Simulation summary

Formula & Symmetry & System & Method & Result \\
\hline
trigonal PdZr$_2$Se$_2$S$_4$ & #164 & temperature: 300 & r2SCAN+rVV10 & vdW-corrected r2SCAN phonon thermal conductivity κ$_{ph}$ in the direction of best heat conduction at room temperature 21.4 W m-1 K-1; lattice thermal conductivity anisotropy κ$_{max}$/κ$_{min}$ at room temperature (dispersion-corrected r2SCAN) 25.9; average lattice thermal conductivity κ$_L$ at room temperature without isotope scattering (Boltzmann transport equation, r2SCAN) 15.31 W m-1 K-1; r2SCAN+vdW average phonon linewidth-to-frequency ratio at room temperature 2.6 %; four-phonon scattering fraction for heat-carrying modes at room temperature from the Boltzmann transport equation with r2SCAN 7 %; phonon mean free path at 50% cumulative lattice thermal conductivity at room temperature (BTE, r2SCAN) 70.6 nm \\
rhombohedral ErOCl & #166 & temperature: 300 & r2SCAN+rVV10 & vdW-corrected r2SCAN phonon thermal conductivity κ$_{ph}$ in the direction of best heat conduction at room temperature 20.0 W m-1 K-1; average lattice thermal conductivity κ$_L$ at room temperature without isotope scattering (Boltzmann transport equation, r2SCAN) 14.20 W m-1 K-1; phonon mean free path at 50% cumulative lattice thermal conductivity at room temperature (BTE, r2SCAN) 46.5 nm \\
hexagonal ZrIBr & #187 & temperature: 300 & r2SCAN+rVV10 & vdW-corrected r2SCAN phonon thermal conductivity κ$_{ph}$ in the direction of best heat conduction at room temperature 16.2 W m-1 K-1; lattice contribution to the thermal conductivity along the least conducting axis at room temperature, calculated by solving the BTE with the r²SCAN functional 0.80 W m-1 K-1; lattice thermal conductivity anisotropy κ$_{max}$/κ$_{min}$ at room temperature (dispersion-corrected r2SCAN) 20.4; average lattice thermal conductivity κ$_L$ at room temperature without isotope scattering (Boltzmann transport equation, r2SCAN) 11.23 W m-1 K-1; r2SCAN+vdW average phonon linewidth-to-frequency ratio at room temperature 0.6 %; fraction of the phonon thermal conductivity carried by interband tunneling at room temperature (r2SCAN BTE) 0.0 % \\
monoclinic NbOCl$_2$ & #5 & temperature: 300 & r2SCAN+D4 & vdW-corrected r2SCAN phonon thermal conductivity κ$_{ph}$ in the direction of best heat conduction at room temperature 13.3 W m-1 K-1; lattice contribution to the thermal conductivity along the least conducting axis at room temperature, calculated by solving the BTE with the r²SCAN functional 0.63 W m-1 K-1; lattice thermal conductivity anisotropy κ$_{max}$/κ$_{min}$ at room temperature (dispersion-corrected r2SCAN) 21.1; average lattice thermal conductivity κ$_L$ at room temperature without isotope scattering (Boltzmann transport equation, r2SCAN) 8.50 W m-1 K-1; r2SCAN+vdW average phonon linewidth-to-frequency ratio at room temperature 1.9 %; fraction of the phonon thermal conductivity carried by interband tunneling at room temperature (r2SCAN BTE) 2 % \\
trigonal Pd$_3$P$_2$S$_8$ & #164 & temperature: 300 & r2SCAN+rVV10 & vdW-corrected r2SCAN phonon thermal conductivity κ$_{ph}$ in the direction of best heat conduction at room temperature 3.0 W m-1 K-1; average lattice thermal conductivity κ$_L$ at room temperature without isotope scattering (Boltzmann transport equation, r2SCAN) 2.86 W m-1 K-1; four-phonon scattering fraction for heat-carrying modes at room temperature from the Boltzmann transport equation with r2SCAN 8 %; phonon mean free path at 50% cumulative lattice thermal conductivity at room temperature (BTE, r2SCAN) 36.3 nm \\
TbOI & P4/nmm & temperature: 300 & r2SCAN+rVV10 & vdW-corrected r2SCAN phonon thermal conductivity κ$_{ph}$ in the direction of best heat conduction at room temperature 10.0 W m-1 K-1; average lattice thermal conductivity κ$_L$ at room temperature without isotope scattering (Boltzmann transport equation, r2SCAN) 6.91 W m-1 K-1; four-phonon scattering fraction for heat-carrying modes at room temperature from the Boltzmann transport equation with r2SCAN 11 %; phonon mean free path at 50% cumulative lattice thermal conductivity at room temperature (BTE, r2SCAN) 22.2 nm \\
trigonal Sn$_3$Se$_2$S$_4$ & #164 & temperature: 300 & r2SCAN+rVV10 & vdW-corrected r2SCAN phonon thermal conductivity κ$_{ph}$ in the direction of best heat conduction at room temperature 12.1 W m-1 K-1; average lattice thermal conductivity κ$_L$ at room temperature without isotope scattering (Boltzmann transport equation, r2SCAN) 8.38 W m-1 K-1; four-phonon scattering fraction for heat-carrying modes at room temperature from the Boltzmann transport equation with r2SCAN 4 %; phonon mean free path at 50% cumulative lattice thermal conductivity at room temperature (BTE, r2SCAN) 43.8 nm \\
tetragonal LuOBr & #129 & temperature: 300 & r2SCAN+rVV10 & vdW-corrected r2SCAN phonon thermal conductivity κ$_{ph}$ in the direction of best heat conduction at room temperature 7.7 W m-1 K-1; average lattice thermal conductivity κ$_L$ at room temperature without isotope scattering (Boltzmann transport equation, r2SCAN) 5.45 W m-1 K-1; four-phonon scattering fraction for heat-carrying modes at room temperature from the Boltzmann transport equation with r2SCAN 14 %; phonon mean free path at 50% cumulative lattice thermal conductivity at room temperature (BTE, r2SCAN) 8.6 nm \\